First-principles data

[PBEsol0] Pb3Nb2O8 (R-3m, no. 166), fixed Ba3Nb2O8 cell: calculated band gap = 5.00 eV; vs observed: unstrained Pb3Nb2O8 (phase not stated): band gap = 2.72 eV
[GLLB-SC] Cd5ZnSSe5 (P3m1): effective mass of electrons = 0.11 m_0
[WC] HfPd2In (P4/mmm, no. 123), (001) plane strained biaxially by -0.8%: density of electronic states g(E) within roughly 0.2 eV on either side of the Fermi level = 0.508 states/eV per atom, mean carrier speed at the Fermi energy = 4.238 10⁵ m/s
[DFT-HSE06] RbN3 (R-3m, no. 166): calculated band gap = 5.21 eV
[HLE17] BiNS2F6 (Cmmm, no. 65) (remark: doubtful): harmonic average of the effective mass of holes over crystal directions = 6.512 m_0
[DFT-HSE06] SrMoO3 (I4/mcm, no. 140): calculated band gap = 0.00 eV
[DFT-r2SCAN] H4FeNBr3 (P63, no. 173): magnetization M = 0.44 μB/atom
[HSE12s] RhAgNiAl5 (P3m1, no. 156), under 2 GPa: density of electronic states g(E) within roughly 0.2 eV on either side of the Fermi level = 0.191 states/eV per atom
[GFN1-xTB (tight binding)] Ge5Si4C (Imm2, no. 44): density of electronic states g(E) within roughly 0.2 eV on either side of the Fermi level = 0.081 states/eV per atom
[DFT-HSE06] Hf2C (P-3m1): cell volume per atom = 16.6 Å³ per atom
[DFT-PBEsol] BaMnOsO6 (P312), spins parallel (remark: doubtful): magnetization M = 0.28 μB/atom
[DFT-PBEsol] Al7Sb5As2 (R3m, no. 160): effective mass of electrons = 0.18 m_0
[DFT-PBEsol] PbSn2S3 (P-3m1), on the lattice of PbSn2Se3: lowest ω_opt(Γ) (< 0 if imaginary) = -97.49 cm-1
[TASK] HgCd5S2Te4 (P3m1, no. 156): harmonic average of the effective mass of holes over crystal directions = 0.295 m_0
[HSE06+D3] CTe2 (Cmce, no. 64): calculated Eg^dir = 1.715 eV
[DFT (LDA)] Sc2SbSe (R-3m, no. 166), (11-20) plane strained biaxially by -2.4%: density of electronic states g(E) within roughly 0.2 eV on either side of the Fermi level = 0.494 states/eV per atom, mean carrier speed at the Fermi energy = 4.835 10⁵ m/s